Simulation summary

- orthorhombic Mg2CdSeS2 (space group Cmc21): r2SCAN binding energy of a hydrogen-like donor 70.0 meV, orbital radius of a hydrogen-like donor 14.1 Å, static permittivity that screens a point charge 7.4
- triclinic CaAsP2 (space group P-1): HSE06 theoretical least direct gap 0.44 eV, theoretical band gap with spin-orbit coupling 0.44 eV, density 3.46 g/cm³, energy above competing phases 11 meV/atom
- rhombohedral CaLu2Co9 (space group R-3m): r2SCAN volume 14.3 Å³/atom
- kesterite Cu2ZnSiTe4: HSE06 theoretical band gap 1.26 eV; vs measured: Cu2ZnSiTe4 (tetragonal, I-42m): band gap 1.47 eV
- monoclinic Cu2CdGeTeSe3 (space group Cm), neutral missing copper atom (V_Cu), copper-rich environment: r²SCAN+rVV10 formation energy 0.12 eV
- monoclinic CsSbSe2 (space group P21/c): the study of doping limits (r²SCAN, against HSE06's band edges) n-type doping limit below the conduction-band bottom 0.31 eV
- orthorhombic Al4SnO7 (space group Pmn21), interstitial fluorine atom (F_i): r²SCAN, against HSE06's band edges defect's donor level, below the conduction-band bottom 3.19 eV, defect's acceptor level, above the valence-band top 1.48 eV, defect's deepest level, from the nearer band edge 1.48 eV
- rhombohedral Ca2Pd3Ge (space group R-3m), (10-11) face: r²SCAN+rVV10 surface energy 1.29 J/m2
- orthorhombic vanadium pentoxide (V2O5) (space group Pnma): HSE06 theoretical band gap 3.60 eV; vs measured: V2O5 (phase not stated): optical gap 2.2 eV (undoped)
- hexagonal Dy2MnIr3 (space group P63/mmc): r2SCAN volume 17.7 Å³/atom
- orthorhombic ErCoGe2 (space group Cmcm): r2SCAN (remark: 4f moments left out) net magnetic moment 0.00 μB/atom
- rhombohedral Pd3Ag4 (space group R-3m), (10-17) face: r2SCAN surface energy 1.15 J/m2